Simulation summary

Compound	Case	Theory	Harmonic ¹⁴N → ¹⁵N isotope shift for the defect N atom [cm⁻¹]
silicon	defect pair of S on a lattice site and N on a lattice site, charge +1, C3v symmetry, local vibrational mode: the only one, 2-fold degenerate	DFT (r2SCAN)	-17.9